DFT results

formula, symmetry, functional, result
Ta2WRu5B2, P4/mbm, DFT-r2SCAN, free-carrier plasma energy without interband screening 3.53 eV; lowest unscreened intraband plasma energy over electric-field directions 0.85 eV; solar absorptance of an opaque sample 45 %; T_lum (film thickness 10 nm) 13 %; width of the photon-energy range with hyperbolic dispersion 0.65 eV; avg. Im ε_inter for λ from 800 to 2500 nm 11
Zr3Ir2Pd, Cmmm, DFT-r2SCAN, free-carrier plasma energy without interband screening 4.82 eV; lowest unscreened intraband plasma energy over electric-field directions 4.09 eV; lowest plasmon excitation energy 11.67 eV; localised surface plasmon Q factor (−ε1/ε2) for 633 nm light 0.44; solar absorptance of an opaque sample 39 %; T_lum (film thickness 10 nm) 35 %
Ru₃Ir, "Pmm2, No. 25", DFT-r2SCAN, free-carrier plasma energy without interband screening 8.30 eV; lowest unscreened intraband plasma energy over electric-field directions 8.04 eV; lowest plasmon excitation energy 10.61 eV; solar absorptance of an opaque sample 28 %; T_lum (film thickness 10 nm) 6 %; width of the photon-energy range with hyperbolic dispersion 0.00 eV
ordered RhSn₀.₇₅Ge₀.₂₅, "Pm, No. 6", DFT-r2SCAN, free-carrier plasma energy without interband screening 4.97 eV; lowest unscreened intraband plasma energy over electric-field directions 2.84 eV; lowest plasmon excitation energy 16.58 eV; localised surface plasmon Q factor (−ε1/ε2) for 633 nm light 0.06; solar absorptance of an opaque sample 44 %; T_lum (film thickness 10 nm) 29 %
LaMgMnGe₂, "I-4m2, No. 119", DFT-r2SCAN, free-carrier plasma energy without interband screening 3.19 eV; lowest unscreened intraband plasma energy over electric-field directions 2.84 eV; lowest plasmon excitation energy 14.22 eV; solar absorptance of an opaque sample 50 %; T_lum (film thickness 10 nm) 26 %; width of the photon-energy range with hyperbolic dispersion 0.00 eV
Ti₄MoBi, "C2/m, No. 12", DFT-r2SCAN, free-carrier plasma energy without interband screening 2.62 eV; lowest unscreened intraband plasma energy over electric-field directions 1.92 eV; lowest plasmon excitation energy 18.59 eV; solar absorptance of an opaque sample 42 %; T_lum (film thickness 10 nm) 18 %; width of the photon-energy range with hyperbolic dispersion 0.00 eV
Pd₃AuAs₈, "R-3, No. 148", DFT-r2SCAN, free-carrier plasma energy without interband screening 3.31 eV; lowest unscreened intraband plasma energy over electric-field directions 3.21 eV; lowest plasmon excitation energy 19.17 eV; solar absorptance of an opaque sample 43 %; T_lum (film thickness 10 nm) 14 %; width of the photon-energy range with hyperbolic dispersion 0.00 eV
NbSi, "Cmcm, No. 63", DFT-r2SCAN, free-carrier plasma energy without interband screening 5.50 eV; lowest unscreened intraband plasma energy over electric-field directions 4.69 eV; lowest plasmon excitation energy 20.25 eV; solar absorptance of an opaque sample 43 %; T_lum (film thickness 10 nm) 23 %; width of the photon-energy range with hyperbolic dispersion 0.00 eV